Calculated properties

* TiPt₂SSe₅ in P3m1, No. 156, +2% biaxial strain in the (0001) plane: rev-vdW-DF2 density of states within about 0.2 eV of the Fermi level 0.279 states/eV per atom, energy relative to the unstrained cell 7.601 meV/atom, mean in-plane stress, positive in tension 2.914 GPa
* wolframite-type InVO4 in P2/c, +1% biaxial strain in the (100) plane: HLE17 hole mass (harmonic mean over directions) 1.397 m_e
* Ni₂CoCuIn₂ in P3m1, No. 156, +1.5% biaxial strain in the (0001) plane: DFT-PBEsol volume 13.7 Å³ per atom
* AlIrLi₂ in I4/mmm, No. 139: DFT (r2SCAN) (remark: doubtful) density of states within about 0.2 eV of the Fermi level 0.415 states/eV per atom, mean Fermi velocity 6.459 10⁵ m/s
* FeIrPtGa in F4̄3m, No. 216: r2SCAN+rVV10 net moment 0.92 μB per atom
* Co in Pm3̄n, No. 223: OFR2 density of states within about 0.2 eV of the Fermi level 1.177 states/eV per atom, spin polarisation near the Fermi level -78.18 %, largest spin moment on one atom 1.744 μB [experimental value: Co (P63/mmc): ordered moment = 1.72 μB (for Co, 0 K, neutron diffraction)]
* Mg₃TaO₄ in Cmmm, No. 65: DFT-PBEsol volume 9.8 Å³ per atom
* Hg2GeSiP4 in I-4: SG4 volume 21.3 Å³ per atom
* C₃H₂₀N₄S₁₀ in Fmm2, No. 42, at 1.5 GPa: rVV10 lowest optical phonon at the zone centre (negative if imaginary) 20.24 cm⁻¹
* Ag₈Li in P3̄m1, No. 164, -2.25% uniaxial strain along [0001]: DFT-PBEsol volume 16.3 Å³ per atom
* LiZrPt₂ in P4/mmm, No. 123: hybrid DFT (HSE06) (remark: doubtful: it includes the strain energy of another functional's geometry) energy of formation -1.03 eV per atom
* α-Ga2O3 in R-3c, +6.75% shear strain between [11-20] and [1-100]: DFT (r2SCAN) mean distance to the nearest neighbour 1.911 Å, shortest distance from Ga to its first shell of neighbours 1.899 Å, longest distance from Ga to its first shell of neighbours 2.134 Å
* ordered In₀.₂₅Sc₀.₇₅N in R3m, No. 160, +3.6% biaxial strain in the (0001) plane: DFT (r2SCAN) calculated smallest direct gap 2.085 eV
* AuAlS2 in I-42d: MS2 calculated band gap 1.11 eV
* MoTeSe in Pmn21: SCAN+rVV10 volume 21.0 Å³ per atom
* InMnVF₆ in P312, No. 149, -2.4% uniaxial strain along [11-20]: hybrid DFT (HSE06) largest spin moment on one atom 4.644 μB